Relaxed structures from a DFT study of HCl adsorbed on Si-terminated NbSi2(10-12) precovered with 3.9 SiCl per nm²

They can include metastable forms and reference structures, such as a clean host or a free molecule. Learned potentials proposed many of the starting structures, and made any amorphous part.

A slab (Cl7HNb27Si66), relaxed in rev-vdW-DF2 with the first 45 atoms held:
101
Lattice="14.3393 0 0 -4.658 10.7008 0 0 0 25" pbc="T T F"
Si 10.837 1.617 6
Si 6.56 2.243 6.037
Si -0.275 5.184 6
Si 9.787 5.81 6.037
Si 2.952 8.751 6
Si -1.325 9.377 6.037
Si 13.782 0.504 6.487
Si 2.67 4.071 6.487
Si 5.897 7.638 6.487
Nb 8.364 0.541 6.881
Si 4.105 1.081 6.863
Nb 11.592 4.108 6.881
Si 7.332 4.648 6.863
Nb 0.479 7.674 6.881
Si 10.559 8.215 6.863
Nb 0.284 2.986 7.313
Nb 3.511 6.553 7.313
Nb 6.738 10.12 7.313
Nb 1.702 0.082 7.744
Nb 4.929 3.648 7.744
Nb 8.156 7.215 7.744
Si 9.119 3.031 7.763
Si -1.993 6.598 7.763
Si 1.234 10.165 7.763
Si 12.238 1.901 8.138
Si 1.126 5.468 8.138
Si 4.353 9.035 8.138
Si 6.803 2.023 8.588
Si 2.526 2.649 8.626
Si 10.03 5.59 8.588
Si 5.753 6.216 8.626
Si -1.082 9.157 8.588
Si 8.981 9.783 8.626
Si 9.748 0.911 9.076
Si -1.364 4.478 9.076
Si 1.863 8.045 9.076
Nb 4.331 0.947 9.47
Si 0.071 1.487 9.451
Nb 7.558 4.514 9.47
Si 3.298 5.054 9.451
Nb 10.785 8.081 9.47
Si 6.525 8.621 9.451
Nb 10.589 3.393 9.901
Nb -0.523 6.96 9.901
Nb 2.704 10.526 9.901
Nb 12.01 0.487 10.332
Si 5.088 3.434 10.322
Nb 0.897 4.054 10.334
Si 8.316 7 10.322
Nb 4.124 7.62 10.331
Si -2.796 10.567 10.321
Si 8.238 2.282 10.695
Si 11.464 5.848 10.695
Si 0.354 9.417 10.696
Si 2.781 2.432 11.156
Si 12.836 3.043 11.169
Si 6.004 6 11.156
Si 1.726 6.617 11.174
Si 9.232 9.566 11.156
Si 4.952 10.178 11.168
Si 5.703 1.293 11.639
Si 8.931 4.859 11.641
Si -2.182 8.425 11.641
Nb 0.337 1.382 12.045
Nb 3.561 4.948 12.045
Nb 6.791 8.516 12.044
Si 10.441 1.915 12.204
Si -0.674 5.484 12.2
Si 2.558 9.048 12.209
Nb 3.303 0.187 12.458
Nb 6.529 3.758 12.457
Nb 9.756 7.324 12.459
Nb 7.962 0.922 12.865
Nb 11.188 4.486 12.868
Nb 0.075 8.052 12.867
Si 12.28 0.358 12.974
Si 1.157 3.905 12.972
Si 4.401 7.496 12.968
Si 4.143 2.642 13.326
Si 7.363 6.208 13.323
Si -3.746 9.775 13.323
Si 12.896 2.695 13.608
Si 8.892 3.279 13.617
Si 1.751 6.221 13.603
Si -2.223 6.846 13.617
Si 5.012 9.834 13.608
Si 1.01 10.417 13.614
Si 1.986 1.885 14.073
Si 5.197 5.462 14.071
Si 8.43 9.029 14.072
Si 6.103 1.917 14.536
Si 9.323 5.482 14.532
Si -1.789 9.048 14.533
H 2.058 8.046 15.598
Cl 1.494 1.844 16.09
Cl 4.709 5.419 16.088
Cl 7.939 8.98 16.089
Cl 2.486 8.922 16.471
Cl 6.43 2.204 16.563
Cl 9.648 5.764 16.561
Cl -1.478 9.325 16.563

A slab (Cl7HNb27Si66), relaxed in rev-vdW-DF2 with the first 45 atoms held:
101
Lattice="14.3393 0 0 -4.658 10.7008 0 0 0 25" pbc="T T F"
Si 10.837 1.617 6
Si 6.56 2.243 6.037
Si -0.275 5.184 6
Si 9.787 5.81 6.037
Si 2.952 8.751 6
Si -1.325 9.377 6.037
Si 13.782 0.504 6.487
Si 2.67 4.071 6.487
Si 5.897 7.638 6.487
Nb 8.364 0.541 6.881
Si 4.105 1.081 6.863
Nb 11.592 4.108 6.881
Si 7.332 4.648 6.863
Nb 0.479 7.674 6.881
Si 10.559 8.215 6.863
Nb 0.284 2.986 7.313
Nb 3.511 6.553 7.313
Nb 6.738 10.12 7.313
Nb 1.702 0.082 7.744
Nb 4.929 3.648 7.744
Nb 8.156 7.215 7.744
Si 9.119 3.031 7.763
Si -1.993 6.598 7.763
Si 1.234 10.165 7.763
Si 12.238 1.901 8.138
Si 1.126 5.468 8.138
Si 4.353 9.035 8.138
Si 6.803 2.023 8.588
Si 2.526 2.649 8.626
Si 10.03 5.59 8.588
Si 5.753 6.216 8.626
Si -1.082 9.157 8.588
Si 8.981 9.783 8.626
Si 9.748 0.911 9.076
Si -1.364 4.478 9.076
Si 1.863 8.045 9.076
Nb 4.331 0.947 9.47
Si 0.071 1.487 9.451
Nb 7.558 4.514 9.47
Si 3.298 5.054 9.451
Nb 10.785 8.081 9.47
Si 6.525 8.621 9.451
Nb 10.589 3.393 9.901
Nb -0.523 6.96 9.901
Nb 2.704 10.526 9.901
Nb 12.01 0.487 10.333
Si 5.088 3.433 10.322
Nb 0.898 4.054 10.332
Si 8.316 7.001 10.322
Nb 4.124 7.62 10.333
Si -2.796 10.567 10.322
Si 8.238 2.283 10.696
Si 11.465 5.849 10.694
Si 0.353 9.415 10.696
Si 2.778 2.433 11.156
Si 12.838 3.044 11.167
Si 6.005 5.999 11.155
Si 1.724 6.612 11.17
Si 9.232 9.567 11.156
Si 4.952 10.179 11.171
Si 5.703 1.291 11.64
Si 8.93 4.859 11.641
Si -2.181 8.426 11.641
Nb 0.336 1.382 12.044
Nb 3.564 4.95 12.045
Nb 6.791 8.516 12.045
Si 10.442 1.912 12.21
Si -0.671 5.483 12.204
Si 2.556 9.05 12.203
Nb 3.303 0.191 12.459
Nb 6.53 3.756 12.456
Nb 9.758 7.325 12.457
Nb 7.959 0.917 12.864
Nb 11.19 4.49 12.864
Nb 0.076 8.054 12.869
Si 12.28 0.36 12.976
Si 1.166 3.924 12.973
Si 4.392 7.488 12.974
Si 4.139 2.642 13.323
Si 7.362 6.212 13.323
Si -3.746 9.776 13.324
Si 12.898 2.701 13.606
Si 8.897 3.274 13.612
Si 1.781 6.259 13.608
Si -2.22 6.845 13.618
Si 5.005 9.823 13.609
Si 1.007 10.413 13.617
Si 1.974 1.896 14.071
Si 5.204 5.455 14.071
Si 8.431 9.028 14.071
Si 6.097 1.917 14.531
Si 9.322 5.478 14.516
Si -1.788 9.048 14.531
Cl 1.484 1.846 16.089
Cl 4.718 5.414 16.09
Cl 7.949 8.976 16.093
Cl 10.476 2.078 16.592
Cl 6.417 2.203 16.56
Cl 9.66 5.719 16.576
Cl -1.465 9.331 16.562
H 10.271 3.337 16.853

A slab (Cl7HNb27Si66), relaxed in rev-vdW-DF2 with the first 45 atoms held:
101
Lattice="14.3393 0 0 -4.658 10.7008 0 0 0 25" pbc="T T F"
Si 10.837 1.617 6
Si 6.56 2.243 6.037
Si -0.275 5.184 6
Si 9.787 5.81 6.037
Si 2.952 8.751 6
Si -1.325 9.377 6.037
Si 13.782 0.504 6.487
Si 2.67 4.071 6.487
Si 5.897 7.638 6.487
Nb 8.364 0.541 6.881
Si 4.105 1.081 6.863
Nb 11.592 4.108 6.881
Si 7.332 4.648 6.863
Nb 0.479 7.674 6.881
Si 10.559 8.215 6.863
Nb 0.284 2.986 7.313
Nb 3.511 6.553 7.313
Nb 6.738 10.12 7.313
Nb 1.702 0.082 7.744
Nb 4.929 3.648 7.744
Nb 8.156 7.215 7.744
Si 9.119 3.031 7.763
Si -1.993 6.598 7.763
Si 1.234 10.165 7.763
Si 12.238 1.901 8.138
Si 1.126 5.468 8.138
Si 4.353 9.035 8.138
Si 6.803 2.023 8.588
Si 2.526 2.649 8.626
Si 10.03 5.59 8.588
Si 5.753 6.216 8.626
Si -1.082 9.157 8.588
Si 8.981 9.783 8.626
Si 9.748 0.911 9.076
Si -1.364 4.478 9.076
Si 1.863 8.045 9.076
Nb 4.331 0.947 9.47
Si 0.071 1.487 9.451
Nb 7.558 4.514 9.47
Si 3.298 5.054 9.451
Nb 10.785 8.081 9.47
Si 6.525 8.621 9.451
Nb 10.589 3.393 9.901
Nb -0.523 6.96 9.901
Nb 2.704 10.526 9.901
Nb 12.01 0.487 10.331
Si 5.089 3.433 10.322
Nb 0.898 4.054 10.333
Si 8.315 7 10.322
Nb 4.124 7.62 10.331
Si -2.796 10.568 10.322
Si 8.238 2.282 10.695
Si 11.465 5.849 10.695
Si 0.353 9.416 10.696
Si 2.779 2.433 11.156
Si 12.838 3.044 11.163
Si 6.005 5.999 11.155
Si 1.725 6.613 11.17
Si 9.232 9.567 11.157
Si 4.952 10.179 11.169
Si 5.703 1.292 11.641
Si 8.93 4.858 11.641
Si -2.18 8.426 11.641
Nb 0.335 1.383 12.045
Nb 3.563 4.948 12.045
Nb 6.79 8.514 12.045
Si 10.442 1.913 12.21
Si -0.67 5.483 12.203
Si 2.555 9.049 12.205
Nb 3.304 0.191 12.457
Nb 6.533 3.757 12.457
Nb 9.757 7.324 12.458
Nb 7.959 0.919 12.866
Nb 11.19 4.489 12.864
Nb 0.076 8.053 12.87
Si 12.276 0.369 12.973
Si 1.166 3.922 12.977
Si 4.39 7.486 12.972
Si 4.137 2.642 13.326
Si 7.368 6.207 13.321
Si -3.739 9.778 13.325
Si 12.907 2.711 13.602
Si 8.896 3.276 13.616
Si 1.784 6.259 13.608
Si -2.221 6.846 13.618
Si 4.999 9.82 13.607
Si 1.007 10.413 13.619
Si 1.973 1.888 14.072
Si 5.202 5.457 14.07
Si 8.435 9.041 14.056
Si 6.1 1.919 14.531
Si 9.328 5.478 14.531
Si -1.783 9.05 14.533
Cl 1.479 1.839 16.089
Cl 4.731 5.417 16.092
Cl 7.94 8.978 16.098
H 11.611 0.481 16.499
Cl 11.108 1.676 16.627
Cl 6.439 2.203 16.557
Cl 9.65 5.745 16.565
Cl -1.464 9.33 16.564

A slab (Cl7HNb27Si66), relaxed in rev-vdW-DF2 with the first 45 atoms held:
101
Lattice="14.3393 0 0 -4.658 10.7008 0 0 0 25" pbc="T T F"
Si 10.837 1.617 6
Si 6.56 2.243 6.037
Si -0.275 5.184 6
Si 9.787 5.81 6.037
Si 2.952 8.751 6
Si -1.325 9.377 6.037
Si 13.782 0.504 6.487
Si 2.67 4.071 6.487
Si 5.897 7.638 6.487
Nb 8.364 0.541 6.881
Si 4.105 1.081 6.863
Nb 11.592 4.108 6.881
Si 7.332 4.648 6.863
Nb 0.479 7.674 6.881
Si 10.559 8.215 6.863
Nb 0.284 2.986 7.313
Nb 3.511 6.553 7.313
Nb 6.738 10.12 7.313
Nb 1.702 0.082 7.744
Nb 4.929 3.648 7.744
Nb 8.156 7.215 7.744
Si 9.119 3.031 7.763
Si -1.993 6.598 7.763
Si 1.234 10.165 7.763
Si 12.238 1.901 8.138
Si 1.126 5.468 8.138
Si 4.353 9.035 8.138
Si 6.803 2.023 8.588
Si 2.526 2.649 8.626
Si 10.03 5.59 8.588
Si 5.753 6.216 8.626
Si -1.082 9.157 8.588
Si 8.981 9.783 8.626
Si 9.748 0.911 9.076
Si -1.364 4.478 9.076
Si 1.863 8.045 9.076
Nb 4.331 0.947 9.47
Si 0.071 1.487 9.451
Nb 7.558 4.514 9.47
Si 3.298 5.054 9.451
Nb 10.785 8.081 9.47
Si 6.525 8.621 9.451
Nb 10.589 3.393 9.901
Nb -0.523 6.96 9.901
Nb 2.704 10.526 9.901
Nb 12.01 0.487 10.332
Si 5.089 3.433 10.322
Nb 0.897 4.053 10.332
Si 8.316 7.001 10.322
Nb 4.124 7.621 10.331
Si -2.796 10.567 10.322
Si 8.238 2.282 10.694
Si 11.465 5.848 10.696
Si 0.353 9.416 10.695
Si 2.778 2.433 11.156
Si 12.837 3.045 11.17
Si 6.004 6.001 11.158
Si 1.726 6.612 11.17
Si 9.233 9.568 11.157
Si 4.952 10.176 11.162
Si 5.703 1.291 11.642
Si 8.932 4.859 11.641
Si -2.182 8.426 11.641
Nb 0.336 1.382 12.046
Nb 3.563 4.947 12.046
Nb 6.791 8.518 12.045
Si 10.441 1.917 12.203
Si -0.671 5.483 12.205
Si 2.556 9.047 12.213
Nb 3.304 0.189 12.457
Nb 6.529 3.757 12.459
Nb 9.757 7.324 12.457
Nb 7.962 0.923 12.863
Nb 11.189 4.486 12.869
Nb 0.074 8.052 12.865
Si 12.275 0.355 12.977
Si 1.165 3.92 12.972
Si 4.393 7.505 12.971
Si 4.144 2.639 13.322
Si 7.375 6.209 13.323
Si -3.743 9.776 13.327
Si 12.893 2.691 13.608
Si 8.891 3.28 13.618
Si 1.776 6.255 13.607
Si -2.221 6.847 13.619
Si 5.027 9.852 13.601
Si 1.011 10.409 13.619
Si 1.979 1.891 14.069
Si 5.208 5.477 14.058
Si 8.433 9.027 14.072
Si 6.103 1.91 14.533
Si 9.331 5.482 14.534
Si -1.783 9.051 14.533
Cl 1.498 1.851 16.09
Cl 4.72 5.41 16.102
Cl 7.93 8.974 16.087
H 3.785 7.62 16.524
Cl 6.426 2.182 16.566
Cl 9.649 5.765 16.564
Cl 3.304 8.826 16.631
Cl -1.443 9.336 16.559

A slab (Cl7HNb27Si66), relaxed in rev-vdW-DF2 with the first 45 atoms held:
101
Lattice="14.3393 0 0 -4.658 10.7008 0 0 0 25" pbc="T T F"
Si 10.837 1.617 6
Si 6.56 2.243 6.037
Si -0.275 5.184 6
Si 9.787 5.81 6.037
Si 2.952 8.751 6
Si -1.325 9.377 6.037
Si 13.782 0.504 6.487
Si 2.67 4.071 6.487
Si 5.897 7.638 6.487
Nb 8.364 0.541 6.881
Si 4.105 1.081 6.863
Nb 11.592 4.108 6.881
Si 7.332 4.648 6.863
Nb 0.479 7.674 6.881
Si 10.559 8.215 6.863
Nb 0.284 2.986 7.313
Nb 3.511 6.553 7.313
Nb 6.738 10.12 7.313
Nb 1.702 0.082 7.744
Nb 4.929 3.648 7.744
Nb 8.156 7.215 7.744
Si 9.119 3.031 7.763
Si -1.993 6.598 7.763
Si 1.234 10.165 7.763
Si 12.238 1.901 8.138
Si 1.126 5.468 8.138
Si 4.353 9.035 8.138
Si 6.803 2.023 8.588
Si 2.526 2.649 8.626
Si 10.03 5.59 8.588
Si 5.753 6.216 8.626
Si -1.082 9.157 8.588
Si 8.981 9.783 8.626
Si 9.748 0.911 9.076
Si -1.364 4.478 9.076
Si 1.863 8.045 9.076
Nb 4.331 0.947 9.47
Si 0.071 1.487 9.451
Nb 7.558 4.514 9.47
Si 3.298 5.054 9.451
Nb 10.785 8.081 9.47
Si 6.525 8.621 9.451
Nb 10.589 3.393 9.901
Nb -0.523 6.96 9.901
Nb 2.704 10.526 9.901
Nb 12.009 0.487 10.332
Si 5.088 3.434 10.323
Nb 0.897 4.054 10.332
Si 8.316 7 10.321
Nb 4.126 7.622 10.335
Si -2.797 10.567 10.32
Si 8.238 2.281 10.696
Si 11.466 5.848 10.695
Si 0.352 9.416 10.693
Si 2.778 2.434 11.159
Si 12.837 3.044 11.168
Si 6.005 6 11.157
Si 1.727 6.609 11.157
Si 9.233 9.568 11.156
Si 4.952 10.179 11.17
Si 5.704 1.292 11.641
Si 8.933 4.858 11.641
Si -2.182 8.426 11.64
Nb 0.337 1.38 12.044
Nb 6.793 8.518 12.044
Nb 3.56 4.948 12.056
Si 10.441 1.916 12.206
Si -0.67 5.48 12.209
Si 2.555 9.05 12.204
Nb 3.303 0.189 12.454
Nb 6.533 3.756 12.457
Nb 9.759 7.324 12.456
Nb 7.961 0.92 12.869
Nb 11.189 4.487 12.869
Nb 0.077 8.054 12.858
Si 12.279 0.36 12.974
Si 1.159 3.921 12.977
Si 4.395 7.497 12.981
Si 4.137 2.64 13.33
Si 7.377 6.21 13.318
Si -3.735 9.772 13.322
Si 12.904 2.701 13.607
Si 8.894 3.28 13.619
Si 1.783 6.273 13.593
Si -2.217 6.845 13.617
Si 5.015 9.832 13.609
Si 1.004 10.41 13.617
Si 1.976 1.885 14.073
Si 5.214 5.464 14.06
Si 8.437 9.032 14.068
Si 6.097 1.913 14.532
Si 9.331 5.484 14.532
Si -1.773 9.046 14.534
Cl 1.482 1.773 16.085
Cl 4.82 5.439 16.125
Cl 7.951 8.985 16.088
Cl 6.417 2.189 16.564
Cl 9.653 5.768 16.562
Cl -1.442 9.304 16.565
H 2.478 5.342 16.693
Cl 1.189 5.489 16.805
